Task: estimate the r²SCAN+rVV10 result for Cs3ScCl6 (C2/c).
Answer: NN Sc–Cl separation 2.48 Å and NN Cs–Cl separation 3.34 Å

Task: estimate the r²SCAN+rVV10 result for K4La3S8U (R-3m).
Answer: NN U–S separation 2.85 Å, NN La–S separation 2.90 Å and NN K–S separation 3.21 Å